Calculated properties

With RPBE at r2SCAN's lattice, we obtain for Al(Ga)-Oᵢ in β-Ga₂O₃ (C1-symmetric configuration at the Ga (CN 6) and O (CN 3) positions, charge +1) an O-O bond distance at the defect site of 1.351 Å and an average Al–O bond length over 4 bonds to the defect Al of 1.883 Å. With r2SCAN+rVV10, we obtain for an O atom (bonded to O and 3 Ti of the surface) of adsorbed atomic O on hydroxylated anatase TiO2(001), with 4.7 terminal OH per nm² (coverage 0.78 per nm²) (remark: the real surface's full reconstruction is left out; a bond of the surface opens) a distance from O to the surface O atom it is bonded to of 1.47 Å, a closest O–Ti contact distance to the surface of 2.04 Å, a longest adsorbate–surface O–Ti bond of 2.13 Å and a perpendicular height above the outermost heavy atom of the adsorbate-free substrate of -1.9 Å.